Within r²SCAN+rVV10, Zr3N2 [Fddd] is found to have a calculated bandgap of 0.00 eV.

Within HSE06 hybrid DFT, monoclinic NaGeNbO5 [P2_1/c] is found to have a calculated bandgap of 4.87 eV.

CuZn2AlS4 [I-42m] was studied in an optimally tuned hybrid with spin-orbit coupling, where its calculated bandgap equals 3.50 eV.

Ca4(CN2)N2 [Pnma] was studied in r2SCAN meta-GGA, where its calculated bandgap equals 2.14 eV.

Within r2SCAN meta-GGA, BaCdGeTe4 [Ama2] is found to have a calculated bandgap of 0.90 eV.

triclinic WAl24B7N32 [P1] was studied in HSE06 hybrid DFT, where its calculated bandgap equals 1.48 eV.

Within G0W0 with spin-orbit coupling, zinc-blende ZnS is found to have a calculated bandgap of 3.68 eV. Measurements on ZnS (F-43m) find a band gap of 3.7 eV (zincblende, 300 K).

Within G0W0 with spin-orbit coupling, orthorhombic Zn2CdO3 [Cmc2_1] is found to have a calculated bandgap of 1.96 eV.